monoclinic Sc4Si3Ge (Cm, No. 8); rSCAN (remark: doubtful: it includes the strain energy of another functional's geometry); energy of mixing from ScSi and ScGe in the Cmcm structure: 5.791 meV/atom